When trigonal CuScS$_2$ (P3m1, trigonal) is calculated with r2SCAN+rVV10, the net magnetic moment is 0.0 μB/atom.
When cubic Hg$_3$O$_2$F$_2$ (I2$_1$3, cubic) is calculated with r2SCAN+rVV10, the net magnetic moment is 0.0 μB/atom.
We ran r2SCAN+rVV10 on gamma-indium(II) selenide (R3m, rhombohedral) and found that its net magnetic moment is 0.0 μB/atom.
When cubic NiCuBe$_2$ (Fm$\bar{3}$m, cubic) is calculated with DFT (r2SCAN), the net magnetic moment is 0.0 μB/atom.
When PrPd2In (P63/mmc) is calculated with DFT (r2SCAN) (remark: 4f moments left out), the net magnetic moment is 0.0 μB/atom.
We ran DFT (r2SCAN) on tetragonal K$_3$Mg$_2$F$_7$ (I4/mmm, tetragonal) and found that its net magnetic moment is 0.0 μB/atom.
We ran DFT (r2SCAN) on trigonal TlV$_6$S$_8$ (P$\bar{3}$, trigonal) and found that its net magnetic moment is 0.0 μB/atom.
When tetragonal LaRu$_2$Al$_2$B (P4/mmm, tetragonal) is calculated with DFT (r2SCAN), the net magnetic moment is 0.0 μB/atom.
We ran DFT (r2SCAN) on hexagonal Ta$_2$NbC$_3$ (P6$_3$/mmc, hexagonal) and found that its net magnetic moment is 0.0 μB/atom.
When rhombohedral HgBe$_{12}$S$_{13}$ (R3, rhombohedral) is calculated with DFT (r2SCAN), the net magnetic moment is 0.0 μB/atom.
When rhombohedral Li$_2$Nb$_8$Rh$_7$Pt$_2$ (R$\bar{3}$m, rhombohedral) is calculated with r2SCAN+rVV10 (remark: the magnetic order is undecided), the net magnetic moment is 0.0 μB/atom.
We ran DFT (r2SCAN) on tetragonal Ca$_2$CuN$_2$ (I4/mmm, tetragonal) (remark: the magnetic order is undecided) and found that its net magnetic moment is 0.2 μB/atom.
We ran rev-vdW-DF2 on tetragonal K$_2$CdI$_2$F$_2$ (I4/mmm, tetragonal) and found that its net magnetic moment is 0.0 μB/atom.
We ran DFT (r2SCAN) on monoclinic Zn(BF$_4$)F (C2/c, monoclinic) and found that its net magnetic moment is 0.0 μB/atom.
We ran DFT (r2SCAN) on rhombohedral NbVIn$_2$C (R3m, rhombohedral) and found that its net magnetic moment is 0.0 μB/atom.
We ran DFT (r2SCAN) on triclinic K$_5$Li$_{15}$Si$_5$O$_{19}$(O$_2$) (P1, triclinic) and found that its net magnetic moment is 0.0 μB/atom.
When monoclinic TaReO$_6$ (Cm, monoclinic) is calculated with r2SCAN+rVV10, the net magnetic moment is 0.0 μB/atom.
When rhombohedral RbCu$_2$Si (R$\bar{3}$m, rhombohedral) is calculated with r2SCAN+rVV10, the net magnetic moment is 0.0 μB/atom.
We ran DFT (r2SCAN) on claudetite II (As2O3) (P21/c) and found that its net magnetic moment is 0.0 μB/atom.
We ran r2SCAN+rVV10 on tetragonal TlInCl$_4$ (I$\bar{4}$2m, tetragonal) and found that its net magnetic moment is 0.0 μB/atom.
We ran DFT (r2SCAN) on CaYPd6 (Pmma) and found that its net magnetic moment is 0.0 μB/atom.
We ran r2SCAN+rVV10 on orthorhombic AcPt$_2$Pb (Imma, orthorhombic) and found that its net magnetic moment is 0.0 μB/atom.
When hexagonal ThZn$_2$ (P6/mmm, hexagonal) is calculated with DFT (PBE), the net magnetic moment is 0.0 μB/atom.
We ran DFT (r2SCAN) on orthorhombic YNiGeSi (Cmcm, orthorhombic) and found that its net magnetic moment is 0.0 μB/atom.